| Compound | System | Theory | Remark | Mean energy of the Ti d level in the valence band (above the valence band edge) [eV] | Bottom of the Ti d level in the valence band (above the valence band edge) [eV] | Top of the Ti d level in the valence band (above the valence band edge) [eV] | Filling of the Ti d level in the valence band [%] | Share on Ti of the Ti d level in the valence band [%] |
|---|---|---|---|---|---|---|---|---|
| P-4m2 phase of Si$_3$Ge with titanium substituted for 6.25% of its germanium atoms (7.5×10²⁰ dopants per cm³) | ordered alloy, neutral dopants in a periodic supercell, undoped r2SCAN lattice parameters, without SOC | HSE06 on r2SCAN geometries | not checked against measurements | -1.02 | -1.10 | -0.97 | 100 | 28 |